Computed values

compound	method	remark	mass density [g/cc]	elastic modulus (E) [GPa]	mean cationic coordination number ⟨CN⟩	average nearest-neighbor bond length [Å]	ΔEf [eV atom⁻¹]
amorphous aluminum barium silicon oxynitride (Al0.43Ba0.39Si0.18O0.787N0.405)	r²SCAN+rVV10	a learned potential made the glass	4.216	72.7	5.10	2.320	-2.47